DFT results

Q: What does r²SCAN+rVV10 give for the band of the Zn-C stretch of CH2 bonded to C and Zn (mixed with the Ga-O stretch of O bonded to Ga, In and Zn; one mode per cell) at the reacting site after the step O-H* + ZnEt2 → O-ZnEt* + C2H6 on a-InGaZnO<sub>4</sub> terminated by OH at an areal density of 6.9 nm⁻² (A<sub>cell</sub> = 1.2 nm²) (remark: not checked against measurements; one small patch, and a learned potential made the glass; noisy force constants; the product may have lower forms)?
A: The IR band intensity per simulation cell (electric field along the surface normal) is 7.8 km/mol.

Task: estimate the DFT-r2SCAN result for an O vacancy (charge +2) in amorphous Ga2O3 (remark: not checked against measurements; a learned potential made the glass; with the core hole its sign may differ; some sites aren't minima in HSE06; some sites include a lasting rearrangement of the glass).
Answer: 1σ dispersion of the initial-state O 1s binding energy shift among 39 sites, averaged per site over O within 4 Å of the defect, relative to the same atoms without the defect 0.17 eV

Task: estimate the r²SCAN+rVV10 result for the reaction O-H* + TiCl4 → O-TiCl3* + HCl (first ligand exchange) on OH-terminated 4H-SiC(0001) with one OH per surface Si (lateral cell size 0.98 nm²) (remark: on the hexagonally stacked one of this polytype's two terraces).
Answer: E<sub>HOMO</sub> (slab, vs. vacuum, before reaction) -5.80 eV, energy of the slab's lowest unoccupied state relative to the vacuum level before reaction -3.02 eV and out-of-plane dipole moment change per cell from the starting surface to the transition state (outward positive) -0.88 e Å

Task: estimate the r²SCAN+rVV10 result for the etch step F2(g) → F (on 1 O) + F (on 1 Ti) (F2 breaking its F-F bond) on bare anatase TiO2(101) (1.16 nm² cell) (remark: charges from the smooth valence density).
Answer: Bader effective charge of the reacting Ti atom at the reaction's saddle point 2.29 e and Bader effective charge of the reacting O atom at the reaction's saddle point -1.00 e

Task: estimate the LAK ΔSCF on r²SCAN geometries result for a Ga atom (neighbours O at 1.80, 1.84, 1.90 and 2.11 Å; nearest metal Ga at 2.96 Å; 1.79 Å from the defect) at an O vacancy (charge +2; the missing O was bonded to 3 Ga; nearest metals Ga at 1.8 Å, Ga at 1.9 Å, Ga at 3.3 Å, Ga at 3.5 Å and Ga at 3.6 Å) in amorphous indium gallium oxide with an atomic In:Ga ratio of 1:5 (remark: not checked against measurements; a learned potential made the glass; includes a lasting rearrangement of the glass; without the cell's charged background, about 0.2 eV higher per unit of positive charge).
Answer: Ga 2p binding energy relative to the average for gallium in the defect-free film 0.83 eV

Q: What does r²SCAN on r²SCAN+rVV10 geometries give for the adsorbed product of the step AlMe2(OiPr) → AlMe(OiPr)* + Me* on clean (111) surface of iridium (coverage = 0.98/nm2) (remark: the product may have lower forms)?
A: The surface work function in the presence of the adsorbate is 4.64 eV.

Q: What does LAK on r²SCAN geometries give for an O atom (bonded to 3 Ga; 2.92 Å from the defect) at an O vacancy (charge +2; the missing O was bonded to 1 In and 3 Ga; nearest metals In at 2.0 Å, Ga at 2.3 Å, Ga at 2.3 Å, Ga at 2.6 Å and Ga at 3.4 Å) in amorphous InGaZnO_x (In/Ga/Zn molar ratio 1/2/1) (remark: such values missed their lab check; a learned potential made the glass; includes a lasting rearrangement of the glass)?
A: The ¹⁷O quadrupole coupling constant (C_Q) is 5.55 MHz.

Q: What does ωB97M-V/SMD//B3LYP-D4 give for Ge–Ge oxidation by H<sub>2</sub>SO<sub>5</sub>(aq) in the Ge(GeH<sub>3</sub>)<sub>3</sub>-GeH<sub>3</sub> cluster model of Ge (concerted oxidation pathway, 3 extra explicit waters, 1 mol L⁻¹ pre-associated etchant) (remark: this method missed its lab check)?
A: The ΔG<sub>RC</sub> relative to isolated reactants (T = 25 °C) is 26.8 kJ/mol and the ΔG of the product complex vs. separated reactants (25 °C) is -344.8 kJ/mol.

Q: What does LAK with a full core hole on r²SCAN geometries give for an O atom (neighbours Ga at 1.86 Å (which has 4 O), Ga at 1.91 Å (4 O), Ga at 1.93 Å (4 O)) in amorphous In-Ga-Zn oxide (In:Ga:Zn = 1:3:2) (defect-free, quenched sample 5, 1 eV broadening, energy scale calibrated to ZnO's measured peak) (remark: such values missed their lab check; a learned potential made the glass)?
A: The rising-edge energy at 0.25 Mb in the O K-edge absorption spectrum is 532.98 eV, the O K-edge absorption centroid position in the 528–548 eV window is 538.70 eV, the oxygen K-edge absorption peak energy (1st of 3 peaks) is 534.8 eV, the position of the 2nd of 3 oxygen K-edge absorption peaks is 537.5 eV and the O K-edge absorption peak energy (3rd of 3 peaks) is 543.9 eV.

Task: estimate the r²SCAN+rVV10 result for the ligand transfer F* + SiFCl3 → Cl* + SiF2Cl2, which hands Cl to a top Hf atom (originally bonded to 5 F and 3 O) on fluorinated (-111) facet of m-HfO<sub>2</sub> carrying 18.3 F per square nanometre (A = 1.31 nm² per surface cell) (remark: this method missed its lab check on barriers; other bonds change too; the barrier may be largely the molecule's release from another site; the product has a lower form; the starting site has a lower form; the surface is metastable, as it has a lower form).
Answer: overall energy barrier, desorption included (largest energy rise from any state to any later state) 1.33 eV

Task: estimate the RPBE//r²SCAN+rVV10 result for the etch step *In + *AsH2 + HBr(g) → *In-Br + AsH3(g) (HBr turning AsH2 into AsH3; once the site has reacted with 2 HBr) on bare InAs(110) (1.57 nm² cell) (remark: not checked against measurements; a higher saddle may lie on the way; a lower path may exist; the saddle covers only a later part of the step).
Answer: E<sub>a</sub> (from the adsorbed state) 0.55 eV and barrier height relative to the separated reactants 0.60 eV

Q: What does HSE06 on r²SCAN+rVV10 geometries give for tetragonal P42/nmc HfO<sub>2</sub> with La and V substituting 3.12% and 3.12% of the cations, respectively (zero pressure, one Hf<sub>30</sub>LaVO<sub>64</sub> SQS) (remark: the same calculation in r2SCAN+rVV10 missed its lab check; the tetragonal cell is distorted, and is tetragonal only on average)?
A: The relative energy with respect to the ferroelectric Pca2_1 phase is 18.8 meV per formula unit.

Task: estimate the PBEsol on r²SCAN geometries result for interstitial In in NiSi2 (Fm-3m) (remark: not checked against measurements; it pushes an atom of Si off its site).
Answer: solution energy of In relative to bulk In 4.72 eV

Task: estimate the LAK on r²SCAN geometries result for Li-substituted CdTe (F-43m, 6.25% Li occupancy on the Cd site, 9.0×10²⁰ cm⁻³) (regular array of uncharged dopant atoms, r2SCAN+rVV10-optimized cell of the undoped host, spin-orbit effects omitted) (remark: not checked against measurements).
Answer: Fermi level position below the VBM in a rigid-band model of the undoped host with the same number of holes 0.197 eV and density of states at the Fermi energy for a rigid-band model of the pristine host with equal hole density 7.2e+21 per eV per cm³

Task: estimate the PW6B95-D3(BJ)//ωB97X-D3(BJ) result for an intermediate of the gas-phase ligand exchange Sc(Me-amd)Cp2 + AlCl3 → ScCp2Cl + Al(Me-amd)Cl2 (singlet, with both the old and the new bonds; Me-amd: N,N'-dimethylacetamidinate) (remark: not checked against measurements).
Answer: 298 K enthalpy referenced to the isolated reactants -185.5 kJ/mol

Task: estimate the HSE06 on r²SCAN geometries result for an O atom (bonded to 2 Ga and 1 Zn; 3.53 Å from the defect) at an O vacancy (charge +2; the missing O was bonded to 3 Ga; nearest metals Ga at 1.8 Å, Ga at 1.9 Å, Ga at 2.6 Å, Ga at 3.2 Å and Ga at 3.3 Å) in amorphous Ga-Zn oxide (Ga:Zn = 5:1) (remark: such values missed their lab check; a learned potential made the glass; includes a lasting rearrangement of the glass).
Answer: ¹⁷O quadrupole coupling constant (C_Q) 6.27 MHz

Q: What does r²SCAN+rVV10 give for the band of the rock of CH3 bonded to Si (mixed with the antisymmetric Si-C stretch of CH3 bonded to Si; the 2nd highest in wavenumber of 3 such; one mode per cell) at the reacting site after the step SiMe3(NMe2) → SiMe3* + NMe2* on clean MgO(100) slab (A<sub>cell</sub> = 1.4 nm²) (remark: not checked against measurements; the product may have lower forms)?
A: The IR band intensity per simulation cell (electric field along the surface normal) is 0.0 km/mol.

Q: What does ωB97X-D3(BJ) give for the pre-reaction complex of the gas-phase protolysis Ti(OH)I<sub>3</sub> + H<sub>2</sub>O → Ti(OH)<sub>2</sub>I<sub>2</sub> + HI (multiplicity: singlet)?
A: The Hirshfeld charge of the first reactant fragment is -0.17 e.

Q: What does HSE06 (partly with r²SCAN force constants) + T-matrix give for a substitutional Bi impurity at the Zn site (Bi<sub>Zn</sub>) in wurtzite zinc oxide (net charge +1 e) (remark: not checked against measurements; the defect's scattering is probably a little low; a charged defect's resonance can depend on the cell's size)?
A: The lowest phonon scattering resonance frequency (sharp or broad) from phase-shift analysis is 1.4 THz.

Task: estimate the TASK on r²SCAN geometries result for Te-substituted AlSb (F-43m, 3.12% Te occupancy on the Sb site, 5.4×10²⁰ cm⁻³) (regular array of uncharged dopant atoms, r2SCAN+rVV10-optimized cell of the undoped host, spin-orbit effects omitted) (remark: the same calculation in HSE06 missed its lab check; the sampled k-points may miss some valleys).
Answer: electron effective mass from the plasma frequency (undoped host in jellium, same n) 0.400 m₀ and Drude plasma frequency of the pristine host with the same electron concentration and a uniform compensating background 1.36 eV

Task: estimate the rev-vdW-DF2//r²SCAN+rVV10 result for the reaction F* + H* → HF (ligand's removal by adsorbed hydrogen; following HF → F* + H*) on clean (110) surface of W (lateral cell area of 1.13 nm²) (remark: not checked against measurements).
Answer: energy barrier 1.67 eV, reverse activation barrier measured from the adsorbed final state 0.08 eV and overall activation energy, largest rise from any state to a later one, with desorption included 1.89 eV

Task: estimate the transition-state theory on r²SCAN+rVV10 result for the reaction Si-CH3 + HBr → Si-Br + CH4 of one molecule with one Si-CH3 bond in porous organosilicate glass (SiCOH) with two methyl groups to three Si (modelled as Si27C18O45H54) (at one 1.84 Å bond picked as typical, with the attacked Si bonded to 3 O and 1 C, and the leaving C to 3 H and 1 Si at angles of 110°, 111° and 112° to the bond) (remark: not checked against measurements; the glass is a bond-switching model; may be several orders of magnitude too high; no tunnelling or back reaction).
Answer: log10 of the rate constant in s⁻¹ from the pre-reaction complex at 25 °C -19.2 and log10 of the number of reactions per bond per second at 25 °C when equilibrated with the gas at 1 bar -20.5

Task: estimate the HSE06 ΔSCF on r²SCAN geometries result for a Ga atom (with a share of the trapped electrons; neighbours O at 1.90, 1.95 and 1.97 Å; nearest metal Ga at 2.46 Å; 1.67 Å from the defect) at an O vacancy (charge 0; the missing O was bonded to 3 Ga; nearest metals Ga at 1.4 Å, Ga at 1.7 Å, Ga at 2.0 Å, Ga at 3.3 Å and Ga at 3.7 Å) in amorphous InGaZnO_x (In/Ga/Zn molar ratio 1/4/1) (remark: not checked against measurements; a learned potential made the glass; includes a lasting rearrangement of the glass).
Answer: Ga 2p binding energy relative to the average for gallium in the defect-free film 0.12 eV

Q: What does r²SCAN+rVV10 give for a P-3m1 hexagonal La<sub>2</sub>O<sub>3</sub> (11-20) film, free-standing, 9 cation layers (clean slab, indexed to a 3.9 × 3.9 × 6.1 Å bulk cell) (remark: not checked against measurements)?
A: The surface energy γ (mean of both faces) is 1.32 J/m², the excess energy over the bulk hexagonal (P-3m1) phase is 377.3 meV per cation and the absolute vacuum-level difference between the two surfaces is 0.00 eV.